{"formula": "BiIn3Sn2", "sg": "P2_1/m", "xc": "r2SCAN", "plasma frequency [eV]": 6.19, "root mean square (RMS) electron velocity on the Fermi surface [×10⁵ m/s]": 9.55, "bulk resistivity × electron mean free path [×10⁻¹⁶ Ω m²]": 13.1, "minimum plasma energy ħω_p [eV]": 5.51, "Drude plasma energy (maximum over directions) [eV]": 6.98, "ρ_0λ along the best axis [×10⁻¹⁶ Ω m²]": 11.1}